First-principles data

| Compound | Space group | Case | Method | Mean distance to the nearest neighbour [Å] | Distance between the film's outermost nuclei [Å] | Shortest distance between two atoms [Å] |
|---|---|---|---|---|---|---|
| PbCdS2 | Pmn21 | (100) facet, film thickness 5.8 Å | PBEsol | 2.522 | 4.107 | 2.369 |